Calculated properties

Crystal	Space group	Case	Theory	Remark	Formation energy [eV]
HfSnS2Se2	P2/m	neutral Se vacancy, under +0.5% of biaxial strain in the (100) plane, 24-atom cell, from the pure elements	PET-MAD-S 1.6 (machine-learned potential)	doubtful: it includes the strain energy of another functional's geometry	1.7